Computed values

r²SCAN gives CuGe2La2Pd [P-6m2] a DOS(EF) of 0.36 per eV per atom.

r²SCAN gives CuGa6Pd2 [P-3m1] a DOS(EF) of 0.30 per eV per atom.

r²SCAN gives Rh2SbY2 [Immm] a DOS(EF) of 0.39 per eV per atom.

r²SCAN+rVV10 predicts that CaSbSn [P4/nmm] has a DOS(EF) of 0.27 per eV per atom.

r²SCAN gives HfMnPt2 [P4/mmm] a DOS(EF) of 0.32 per eV per atom.

r²SCAN gives Sc2ZrO [Cmmm] a DOS(EF) of 0.78 per eV per atom.

r²SCAN+U+rVV10 gives Ag2Cl9K3Mn [P-3m1] a DOS(EF) of 0.30 per eV per atom.

r²SCAN predicts that CoFeMnV [F-43m] has a DOS(EF) of 0.30 per eV per atom.

r²SCAN gives Ca3Bi2O7 [Cmc21] a DOS(EF) of 0.21 per eV per atom.

r²SCAN gives Cr2Ni9Sb [P4/mmm] a DOS(EF) of 0.84 per eV per atom.

r²SCAN predicts that AlCu3 [P63/mmc] has a DOS(EF) of 0.30 per eV per atom.

r²SCAN predicts that Cu2Ga2LaSc [P-3m1] has a DOS(EF) of 0.45 per eV per atom.

r²SCAN gives AlGa2Rh5 [Pbam] a DOS(EF) of 0.57 per eV per atom.

r²SCAN gives AgCu7 [P4/mmm] a DOS(EF) of 0.30 per eV per atom.

r²SCAN gives Sc2CoGe2 [C2/m] a DOS(EF) of 0.57 per eV per atom.

r²SCAN+rVV10 predicts that BiP [C2/m] has a DOS(EF) of 0.31 per eV per atom.

r²SCAN predicts that Ca5Ir3O12 [P-62m] has a DOS(EF) of 0.15 per eV per atom.

r²SCAN gives Ac3Li2O9Os [P-3m1] a DOS(EF) of 0.29 per eV per atom.

r²SCAN gives AgAu4Mg2Y [R-3m] a DOS(EF) of 0.37 per eV per atom.

r²SCAN gives CoFe4 [I4/mmm] a DOS(EF) of 0.41 per eV per atom.

r²SCAN gives Al2InPdSc4 [R-3m] a DOS(EF) of 0.50 per eV per atom.

r²SCAN predicts that In3Pd12Ti [P4/mmm] has a DOS(EF) of 0.60 per eV per atom.

r²SCAN+rVV10 gives Te3Zr2 [C2/m] a DOS(EF) of 0.54 per eV per atom.

r²SCAN predicts that AlCuMg3RhY3 [P-6] has a DOS(EF) of 0.84 per eV per atom.